| formula | space group | system | theory | result |
|---|---|---|---|---|
| Mo-W-Rh compound MoW2Rh5 | Amm2 | - | DFT-PBEsol | DOS within ~0.4 eV of E_F 0.756 states/eV per atom; VRH shear modulus G 162.8 GPa; Hill-averaged Young's modulus 416.2 GPa; max. Γ phonon freq. (computed cell) 254.3 cm⁻¹; formation energy referenced to the Amm2 phases of Mo3Rh5 and W3Rh5 -7.576 meV/atom; Poisson's ratio ν_H in the Hill approximation 0.278 |
| Ru-Ni-Al compound Ru2NiAl3 | P4/mmm | - | DFT-PBEsol | DOS within ~0.4 eV of E_F 0.587 states/eV per atom |
| Mg-Mn-Pt compound MgMnPt2 | Cmmm | - | OFR2 | DOS within ~0.4 eV of E_F 0.322 states/eV per atom; spin polarization near the Fermi level -8.14 %; maximum site-projected spin moment 3.941 μ_B |
| Sn3TaSe6Te2 | P2/m | - | rev-vdW-DF2 | DOS within ~0.4 eV of E_F 0.258 states/eV per atom |
| Sr-Ag-Al-Sn compound Sr6Ag3AlSn2 | C2 | - | optB88-vdW | DOS within ~0.4 eV of E_F 0.705 states/eV per atom |
| Cd5Sn3Se8 (cadmium tin selenide) | R-3m | (0001) biaxial strain, ε = +3% | optPBE-vdW | DOS within ~0.4 eV of E_F 0.165 states/eV per atom; energy relative to the unstrained structure 10.77 meV/atom; mean in-plane stress σ_∥ (positive = tensile) 2.283 GPa |
| Pd-Al compound Pd3Al | P4/mbm | - | WC+SOC | DOS within ~0.4 eV of E_F 0.625 states/eV per atom |
| NbW4Mo | P-1 | - | DFT (LDA) | DOS within ~0.4 eV of E_F 0.445 states/eV per atom |
| La2MnCoSi6 | Amm2 | - | DFT-r2SCAN | DOS within ~0.4 eV of E_F 0.441 states/eV per atom; max. Γ phonon freq. (computed cell) 388.8 cm⁻¹; formation energy referenced to the I4mm phases of LaMnSi3 and LaCoSi3 -5.216 meV/atom |
| ZrTiRuN3 | P312 | - | DFT-r2SCAN | DOS within ~0.4 eV of E_F 0.485 states/eV per atom |
| Hf5ZrC (hafnium zirconium carbide) | Cm | - | DFT (LDA) | DOS within ~0.4 eV of E_F 0.881 states/eV per atom |
| Ti-Mn-In compound Ti2MnIn | Cmmm | - | DFT (LDA) | DOS within ~0.4 eV of E_F 0.635 states/eV per atom |
| BaSrRh4Ge2As2 | Amm2 | - | HISS | DOS within ~0.4 eV of E_F 0.250 states/eV per atom |
| Nb2VMo | C2 | - | DFT-HSE06 | DOS within ~0.4 eV of E_F 0.794 states/eV per atom; formation energy referenced to the Immm phases of V3Mo and Nb3Mo 33.66 meV/atom |
| Hf2NbRh6Zn3 | Immm | - | DFT-PBEsol | DOS within ~0.4 eV of E_F 0.453 states/eV per atom; VRH shear modulus G 51.20 GPa; Hill-averaged Young's modulus 142.2 GPa; max. Γ phonon freq. (computed cell) 223.2 cm⁻¹; formation energy referenced to the Fm-3m phases of HfRh2Zn and NbRh2Zn -4.633 meV/atom; Poisson's ratio ν_H in the Hill approximation 0.388 |
| KHfTe2 | R3m | - | r2SCAN+SOC | DOS within ~0.4 eV of E_F 0.484 states/eV per atom |
| Mg-Y-Al compound MgYAl4 | P-3m1 | - | WC | DOS within ~0.4 eV of E_F 0.464 states/eV per atom |
| MnBiSbO6 | P312 | - | r2SCAN+SOC | DOS within ~0.4 eV of E_F 0.130 states/eV per atom; maximum site-projected spin moment 4.526 μ_B; largest absolute orbital contribution to an atom's magnetic moment 0.003 μ_B |
| FeCo5Al3Si3 | Imm2 | - | DFT (LDA) | DOS within ~0.4 eV of E_F 0.538 states/eV per atom; spin polarization near the Fermi level 17.79 %; maximum site-projected spin moment 0.540 μ_B |
| Co-Ni-Cu compound CoNiCu4 | P2/m | - | DFT-HSE06 | DOS within ~0.4 eV of E_F 0.274 states/eV per atom; spin polarization near the Fermi level -19.19 %; maximum site-projected spin moment 2.274 μ_B |
| ScSbSe | P4/nmm | - | DFT-PBEsol | DOS within ~0.4 eV of E_F 0.425 states/eV per atom |
| ScMn2Si2 | I4/mmm | - | DFT-HSE06 | DOS within ~0.4 eV of E_F 0.281 states/eV per atom; spin polarization near the Fermi level -26.44 %; maximum site-projected spin moment 3.997 μ_B |
| Ba3Te (barium telluride) | C2/m | - | DFT-PBEsol | DOS within ~0.4 eV of E_F 1.329 states/eV per atom; max. Γ phonon freq. (computed cell) 110.3 cm⁻¹ |
| ScV3B8 (scandium vanadium boride) | P6/mmm | - | r2SCAN+D3(BJ) | DOS within ~0.4 eV of E_F 0.287 states/eV per atom |